First-principles data

Compound; Space group; Method; Result
calcium cobalt boride CaCoB; P4/nmm; r2SCAN+rVV10; "C11 207 GPa; C12 35.7 GPa; C13 18.7 GPa; C33 76.1 GPa; C44 20.5 GPa; C66 89.1 GPa"
gadolinium copper oxide GdCuO2; P63/mmc; DFT-r2SCAN; "me* in the ab plane 0.96 m_0; me* along c 1.5 m_0"